Computed values

Crystal, Symmetry, Method, Centre of the filled Pt d states [eV]
D024 HfPt3, P63/mmc, r²SCAN, -3.86
Pt2BeSi, Pmn21, r²SCAN, -4.09
Cu3Au-type VPt3, -, r²SCAN, -3.89
PaPt3, Pm-3m, r²SCAN, -4.50